First-principles data

[r²SCAN on r²SCAN+rVV10 geometries] bare α-Al2O3(0001), surface Al atom (bonded to 3 O, and to N of the adsorbate; 0.4 Å above the adsorbate-free surface's top heavy atom; Al-O 1.73 to 1.75 Å, Al-adsorbate N 1.94 Å) beside intact adsorbed Ta(NMe2)5, coverage 0.73 per nm² (remark: partly dissociated, with a bond stretched by over 18%; at best metastable, as a reacted form is lower): net Bader charge of the aluminum atom in the ground state = 2.46 e, q_Bader(Al) with the core hole (hole charge included) = 2.92 e